Calculated properties

* formation of Al(N(CH₃)₂)3* and Br* from Al(N(CH₃)₂)3Br* on the Al₃Ti(110) slab terminated by Al atoms: rev-vdW-DF2 (remark: this method missed its lab check) activation barrier relative to the adsorbed reactant 0.76 eV
* gas-phase fragmentation of Fe(CO) into atomic iron and CO: r²SCAN-D4//ωB97X-D3(BJ) (remark: not checked against measurements; a ground state's spin is unsure; the neutral has a lower form) D_0 1.16 eV